## Al<sub>7</sub>As<sub>2</sub>Sb<sub>5</sub> (Cm), neutral aluminum vacancy defect (v<sub>Al</sub>) (site 2 of 7), calculated in a cell of 42 atoms
r²SCAN results
remark: doubtful: the moment doesn't fit the electron count, so bands are partly filled on this k-mesh
total magnetic moment per cell: 1.263 μ_B
highest spin moment of any atom: 0.220 μ_B

## geikielite (MgTiO<sub>3</sub>) (R-3), substitutional gold on the magnesium site (Au<sub>Mg</sub>), substitution level 1/8
AM05 results
total magnetic moment per cell: 0.999 μ_B
highest spin moment of any atom: 0.453 μ_B

## ordered CdS<sub>0.25</sub>Te<sub>0.75</sub> (Pmn2<sub>1</sub>), substitutional antimony on the cadmium site (Sb<sub>Cd</sub>) (site 3 of 3), substitution level 1/16
r²SCAN results
total magnetic moment per cell: 1 μ_B
highest spin moment of any atom: 0.369 μ_B

## SrPbHf<sub>2</sub>O<sub>6</sub> (Amm2), substitutional indium on the lead site (In<sub>Pb</sub>), substitution level 1/4
GGA-PBEsol results
total magnetic moment per cell: 1 μ_B
highest spin moment of any atom: 0.203 μ_B